formula; symmetry; case; functional; cell volume per atom [Å^3/atom]
Ag2Li3F5; I4/mmm; at 6 GPa; LDA; 9.3
GaAlAsSb; No. 160; (0001) plane strained biaxially by +1.6%; LDA; 25.8
Ti4NbN5; No. 166; -; rev-vdW-DF2; 9.8
GaAlNP; No. 160; -; PBE; 15.9